DFT results

transition-state theory on r2SCAN+rVV10 predicts that the reaction CCTBA → Co2(CO)6* + C6H10* (CCTBA = dicobalt hexacarbonyl tert-butylacetylene) on bare (0001) face of ruthenium (supercell area 1.01 nm², p_gas = 10 Pa) (remark: this method missed its lab check on sticking probabilities; a higher saddle may lie on the way; crowded by its periodic images; the adsorbed molecule has a nearly broken bond; the saddle covers only part of the step; the saddle may be that of another motion; with estimated vibrations) has a log10 of the frequency factor for reaction of the adsorbed molecule in s⁻¹ at 250 °C of 12.9 and a log k (base 10, k in s⁻¹) for the surface reaction from the adsorbed state at 250 °C of 8.0.
GGA-PBEsol predicts that an isolated Co adatom on a pseudomorphic Ni monolayer on Cu(100) (remark: the added element's arrangement is assumed) has an energy change on exchange with a surface atom of 0.166 eV.
harmonic transition-state theory on RPBE//rev-vdW-DF2 gives the reaction Al(CH3CH(CH2)CH3)2(CH3)* → Al(CH3CH(CH2)CH3)2* + CH3* on Al-terminated Al3Ta(110) (remark: a bond is so stretched that an adsorbate may be little more than its pieces) a log10 of the rate constant of the forward reaction in s⁻¹ at 200 °C of 8.9, a log10 of the rate constant of the forward reaction in s⁻¹ at 300 °C of 9.6 and a log10 of the rate constant of the forward reaction in s⁻¹ at 400 °C of 10.1.
scalar-relativistic MP2 predicts that the carbon–nickel neutral-atom pair in isolation (lowest electronic state found, relative to the separated-atom limit) (remark: not checked against measurements) has an interaction potential at an internuclear distance of 0.35 Å of 945.6 eV, an interaction potential at an internuclear distance of 0.4 Å of 677.1 eV, an interaction potential at an internuclear distance of 0.45 Å of 489.6 eV, an interaction potential at an internuclear distance of 0.5 Å of 353.0 eV, an interaction potential at an internuclear distance of 0.6 Å of 179.6 eV and an interaction potential at an internuclear distance of 0.7 Å of 93.49 eV.
optB88-vdW//r2SCAN+rVV10 gives the reaction O-H* + AlMe3 → O-AlMe2* + CH4 (AlMe3 = trimethylaluminium) at a full inhibitor layer of acetic acid (bound by AcOH + OH* → C2H3O2* + H2O; 3.4 per nm²), less one molecule per cell, on amorphous SiO₂ with 4.1 OH/nm² (1.45 nm² supercell) (remark: not checked against measurements; one patch of a glass that a learned potential made; the slab has a lower form) a transition-state energy referenced to the reactants at infinite separation of -0.52 eV, an activation barrier from the adsorbed state of 0.61 eV, a transition-state energy difference between the inhibited and uninhibited surfaces (inhibited − uninhibited, each at its best site) of 0.42 eV, a reaction energy to the adsorbed products, relative to the separated reactants of -2.35 eV and a reaction energy between isolated reactants and isolated products of -2.16 eV.
HSE06-D3(BJ) on r2SCAN+rVV10 geometries predicts that a parallel WSe₂ bilayer at 50% of the in-plane displacement from AbA BcB to AbA CaC (compressed along the stacking direction at 2 GPa, stacking written bottom first, anions in caps) (remark: not checked against measurements; sensitive to the layer spacing, which this method didn't relax) has a ΔE (ΔH under pressure) vs. AbA BcB stacking of 41.68 meV per unit cell.
RPBE on r2SCAN geometries predicts that interstitial Au diffusion in TiC [Fm3̄m] (remark: not checked against measurements) has a migration barrier in all three dimensions of 4.14 eV, a solution energy at the highest saddle point, relative to bulk Au of 11.35 eV, an energy of the true interstitial relative to the lowest-energy configuration, in which it occupies a host site of 3.73 eV and a migration barrier for purely interstitial diffusion, without occupying a host lattice site of 0.75 eV.
r2SCAN with HSE06 band edges predicts that interstitial Ru in HfO₂ [Pca2₁] (using elemental reference phases for the atomic chemical potentials) (remark: a lower state may be missing; not checked against measurements) has a defect formation enthalpy with the Fermi energy at midgap of 5.29 eV and a defect charge state q (EF at midgap) of 2 e.
CCSD(T)//ωB97X-D3(BJ) predicts that gaseous BF3(OH2) (name: aquatrifluoroboron) (remark: not checked against measurements) has an ionisation energy (vertical) of 14.61 eV, an adiabatic ionization energy (AIE) with the cation as a loose complex of fragments of 12.18 eV and an adiabatic electron affinity EA_ad (anion fragments into a weakly bound complex) of 0.11 eV.
r2SCAN on HSE06 geometries gives interstitial B in BN [F4̄3m] (charge +2, spin 1/2, about C3v symmetry, nucleus: B with 4 N at 1.55 to 1.59 Å, 2.48 Å from the atom with the most spin) (remark: this charge is never the stable one) a boron-11 quadrupole coupling constant (QCC) of -0.43 MHz and a spin density integrated over the atom's Voronoi cell of 0.015 electrons.
transition-state theory on ωB97M-V//PBE0-D3(BJ) with Lindemann falloff predicts that the gas-phase reaction Mo((CH3)3CN)2Cl2 → Mo((CH3)3CN)(NH)Cl2 + CH3C(CH2)CH3 (remark: this method missed its lab check on main-group rates) has a log10 of the rate coefficient in s⁻¹ at 300 °C with N₂ as bath gas at 100 Pa of -6.7.
r2SCAN + Boltzmann transport gives L12 Al3Zr(111) with a flat, clean surface (cell cross-section parallel to the surface: 116 Å²) (remark: this method missed its lab check on pure metals) a 1 - p (0 for a specular surface) of 0.492, a Δρ·d per surface, thick-film limit of 8.63 μΩ cm nm, a surface diffuseness 1 − p of the unrelaxed structure (0 = fully specular) of 0.510 and an excess resistivity × film thickness per surface, thick-film limit, assuming completely diffuse surface scattering of 17.56 μΩ cm nm.
ωB97M-V//ωB97X-D3(BJ) predicts that gaseous Hf(NEtMe) (name: (ethylmethylamido)hafnium) has a ground-state spin multiplicity (2S + 1) of 2.
RPBE predicts that MeNH2 adsorbed on bare Mo(110) (non-dissociative adsorption, θ = 0.89 nm⁻²) has a length of the shortest adsorbate-to-surface N-Mo bond of 2.37 Å.
ωB97X-D3(BJ) gives gaseous Ta(SiMe3)F4⁺ (doublet, rearranged, cation of: tetrafluoro(trimethylsilyl)tantalum) a ZPE of 3.303 eV.
DD-PBE0 predicts that self-trapped holes (a peroxide at charge +2) in amorphous In-Ga-Zn oxide (In:Ga:Zn = 1:1:4) (on atoms within a few Å of an O site at the top of the valence band, originally bonded to Zn at 1.86 Å, Zn at 1.89 Å, In at 1.97 Å, Fermi level at the conduction band minimum, against the perfect film) (remark: a learned potential made the glass; not checked against measurements, and a related check on crystals missed; one site in one model) has a ΔEf (charge +2) of 4.85 eV.
r²SCAN predicts that B and Y co-doped wurtzite AlN (4.17% and 4.17% of cation sites, respectively) (0 GPa, Al₄₄B₂Y₂N₄₈ quasirandom supercell, single configuration) (remark: the same calculation in r2SCAN+rVV10 missed its lab check) has an electromechanical coupling coefficient k_t² of 6.6 %.
RPBE on r2SCAN+rVV10 geometries predicts that isolated Ni atom on a suspended pristine 1H-MoTe₂ monolayer (remark: not checked against measurements) has an energy barrier for passing through the monolayer from the landing site of 0.29 eV.
r²SCAN gives an O atom (neighbours Ga at 1.84 Å (which has 4 O), Ga at 1.90 Å (5 O), Ga at 1.91 Å (5 O); 3.94 Å from the defect) at an O vacancy holding two H (charge 0; as two H on metals; the missing O was bonded to 3 Ga; nearest metals Ga at 1.7 Å, Ga at 1.9 Å, Ga at 2.1 Å, Ga at 2.9 Å and Ga at 3.2 Å) in glassy Ga₂O₃ (remark: such values missed their lab check; a learned potential made the glass) a ¹⁷O QCC (C_Q) of 5.90 MHz and a quadrupole asymmetry parameter η of 0.76.
PBE0-D3(BJ)//ωB97X-D3(BJ) gives the gas-phase dissociative electron attachment e⁻ + YCl3(NCMe) → YCl3⁻ + MeCN (NCMe: acetonitrile) (remark: not checked against measurements) a reaction threshold energy from thermochemistry at 0 K of -0.21 eV.
PW6B95-D3(BJ)//ωB97X-D3(BJ) predicts that the bimolecular gas-phase exchange TaF₅ + BCl₃ → TaClF₄ + BCl₂F (remark: not checked against measurements) has a relative enthalpy ΔH of the singlet TS in step 2 of 2 at 298 K (separated reactants as zero) of -27.9 kJ/mol.
a mean-field microkinetic model on optB88-vdW//rev-vdW-DF2 (worse than guessing on published processes) predicts that thermal ALD of Ir on Ir(111) from IrCl(CO)3, then H2O (doses: 10 Pa for 2 s then 100 Pa for 10 s, with 5 s purges) (remark: this model missed its lab check; the model has no sink for the precursor's carbon, so any that stays limits growth; unlimited, CVD-like growth from an endless supply of gas; growth may be false, as it's under a layer whose volatility is assumed) has a net per-cycle Ir growth at 200 °C of 0.27 atoms/nm².
rev-vdW-DF2 predicts that L12 Pt3Zn [Pm-3m] (remark: not checked against measurements) has a formation energy per atom of -0.32 eV atom⁻¹.
self-consistent HSE06 on r2SCAN+rVV10 geometries gives a shorted thin-film capacitor of wurtzite-structured GaN(0001) with Nb-terminated NbN(111) as top and bottom electrodes (film: 8 cation layers, single domain, electrodes: rock-salt NbN strained to film) (remark: not checked against measurements; an interface reacted; a band edge is near the Fermi level in r2SCAN+rVV10, so carriers may spill into the film; a hybrid is unreliable in the metal) an out-of-plane electric field in the film (negative when opposite to the polarization) of -2.1 MV/cm.
r2SCAN+rVV10 gives HfI₄ adsorbed on 4H-SiC(0001) with monolayer OH termination of the top Si atoms (non-dissociative adsorption, θ = 1.02 nm⁻²) (remark: an idealized termination) a total Bader charge summed over the adsorbate atoms, net of nuclear charge of 0.11 e and a vacuum level shift ΔE_vac due to adsorption of 1.86 eV.
CCSD(T)//ωB97X-D3(BJ) predicts that the dissociation of SnH₃(NCO) into SnH₂(NCO) and H in the gas phase (remark: not checked against measurements) has a BDE at 0 K of 3.19 eV.
rev-vdW-DF2 predicts that the dissociation of adsorbed HN(CH₃)₂ into adsorbed N(CH₃)₂ and H on the Al/Sc-terminated Al₃Sc(111) surface (remark: this method missed its lab check) has an activation barrier relative to the adsorbed reactant of 1.06 eV and a saddle-point energy with respect to the gaseous reactant of -0.09 eV.
GGA-PBEsol predicts that Zn₅Ca [P6/mmm] (remark: not checked against measurements) has a squared Drude plasma frequency (ħω_p)² along a of 35.1 eV² and a (ħω_p,c)² of 45.7 eV².
r²SCAN gives a substitutional N impurity at the O site neighboring a substitutional C impurity at the O site in ordered Hf₀.₅Zr₀.₅O₂ [Pc] (ordered alloy, lowest-energy configuration for each charge state) (remark: not checked against measurements) a relaxation volume ΔV_rel of the +3 charge state, Fermi energy at the valence band edge of 7.9 Å3, an Ω_rel for q = +3 with EF at the conduction-band minimum of 14.2 Å3, a rate of change of the formation energy with equibiaxial tensile strain in (001), charge +3, Fermi level at the top of the valence band of -89 meV/% and a strain coefficient of the formation energy for uniaxial stress along [100], tension positive, charge state q = +3, EF = VBM of -119 meV/%.
HSE predicts that an O vacancy near the SiO₂/Si₀.₅Ge₀.₅(001) interface, with Si₀.₅Ge₀.₅ strained to Si (depth 4.5 Å in a-SiO₂ from interface 2, 2-fold Si-coordinated site, EF = EV(Si₀.₅Ge₀.₅), O₂ molecule as reference) (remark: one site in one model; not converged with the cell's size; not checked against measurements) has a ΔEf, charge state +2 of 8.54 eV.
transition-state theory on r2SCAN+rVV10 predicts that the reaction O-H* + Ru(acac)3 → O-Ru(acac)2* + Hacac (Ru(acac)3 = tris(acetylacetonato)ruthenium) on native oxide of molybdenum, modeled as amorphous MoO₃ with 4.1 OH per nm² (supercell area 1.46 nm², p_gas = 10 Pa) (remark: this method missed its lab check on sticking probabilities; an electron probably moves on adsorption; an upper limit; from a constrained structure, not a true saddle; one patch of a glass that a learned potential made; the adsorbed molecule is an ion; with estimated vibrations) has a log10(r_net / s⁻¹) per site at 150 °C, competing reactions neglected of -1.8, a log10(r_net / s⁻¹) per site at 250 °C, competing reactions neglected of 0.4, a log10(r_net / s⁻¹) per site at 350 °C, competing reactions neglected of 0.1 and a log10(r_net / s⁻¹) per site at 450 °C, competing reactions neglected of -0.6.
r2SCAN+rVV10 predicts that the band of the C-H stretch of CH bonded to two C and Hf (the higher in wavenumber of 2 such; 4 modes per cell) at the reacting site after the step O-H* + Hf(MeCp)2Me(OMe) → O-Hf(MeCp)2(OMe)* + CH4 on (0001)-oriented α-Al₂O₃ with a hydroxylated surface (15.3 bridging OH sites/nm²) (cell area 1.4 nm²) (remark: the product may have lower forms) has a ⟨d⟩ of the stretching bonds of 1.080 Å and a longitudinal Cartesian force constant between the bonded atoms of 33.5 eV/Å².